Computed values

Task: estimate the GGA-PBEsol result for Hf4ZrN5 (space group I4/mmm).
Answer: E<sub>f</sub> -1.96 eV atom⁻¹